{"compound": "tetragonal Mg2ZnTe3", "space_group": "I-4m2", "method": "DFT-PBEsol", "heat of formation [eV atom⁻¹]": -0.67}